Simulation summary

Q: What does N12 give for the Li$_\text{Ta}$ defect in rhombohedral Ba$_2$LaTaO$_6$ (R-3, no. 148) (1/4 substitution)?
A: The net spin magnetisation per cell is 3.999 μ_B and the largest on-site spin moment is 0.448 μ_B.

Task: estimate the r²SCAN result for the Nb$_\text{Pb}$ defect (site 1 of 2) in orthorhombic Pb$_3$O$_4$ (Pbam, no. 55) (1/12 substitution) (remark: doubtful).
Answer: net spin magnetisation per cell 0.500 μ_B and largest on-site spin moment 0.107 μ_B

Task: estimate the HLE17 result for the V$_\text{O}^{0}$ defect (site 3 of 5) in triclinic ScAgH$_4$Cr$_2$O$_{10}$ (P-1, no. 2) (supercell of 36 atoms).
Answer: net spin magnetisation per cell 2 μ_B

Task: estimate the MVS result for the As$_\text{S}$ defect in rhombohedral RaSrS$_2$ (R-3m, no. 166) (1/14 substitution).
Answer: net spin magnetisation per cell 0.990 μ_B and largest on-site spin moment 0.354 μ_B

Q: What does HSE give for the Ga$_\text{Ti}$ defect in rhombohedral MgTiF$_6$ (R-3, no. 148) (1/4 substitution)?
A: The net spin magnetisation per cell is 1 μ_B and the largest on-site spin moment is 0.153 μ_B.

Task: estimate the AM05 result for the Bi$_\text{Te}$ defect (4-fold site) in monoclinic InGaSTe (Pm, no. 6) (1/8 substitution) (remark: doubtful).
Answer: net spin magnetisation per cell 0.002 μ_B and largest on-site spin moment 0.000 μ_B

Task: estimate the GGA-PBEsol result for Sb substituting for Se (4-fold site) in Rb2ThAg2Se4 (C2/m) (8.33% Sb) (remark: doubtful: the moment doesn't fit the electron count, so bands are partly filled on this k-mesh).
Answer: net spin magnetisation per cell 0.634 μ_B and largest on-site spin moment 0.136 μ_B

Task: estimate the rVV10 result for the Ta$_\text{Zr}$ defect in triclinic ZrBr$_2$I$_2$ (P-1, no. 2) (1/6 substitution).
Answer: net spin magnetisation per cell 1 μ_B and largest on-site spin moment 0.582 μ_B

Task: estimate the r2SCAN+D3(BJ) result for the P$_\text{Ga}^{0}$ defect (site 2 of 6) in trigonal Ga$_3$PAs$_2$ (P3m1, no. 156) (supercell of 36 atoms) (remark: doubtful).
Answer: net spin magnetisation per cell 0.000 μ_B and largest on-site spin moment 0.000 μ_B

Task: estimate the r²SCAN result for the Fe$_\text{V}$ defect in a sheet of VPdTe$_4$ (1/6 substitution) (remark: doubtful).
Answer: net spin magnetisation per cell 7.56 μ_B

Q: What does r²SCAN give for the Mo$_\text{Nb}$ defect in cubic pyrochlore Ca$_2$Nb$_2$O$_7$ (1/8 substitution)?
A: The net spin magnetisation per cell is 1 μ_B.

Task: estimate the GGA-PBEsol result for Cl substituting for O in Ba2FeNbO6 (Fm-3m) (1 in 24) (remark: not the ground state).
Answer: net spin magnetisation per cell 19 μ_B and largest on-site spin moment 3.790 μ_B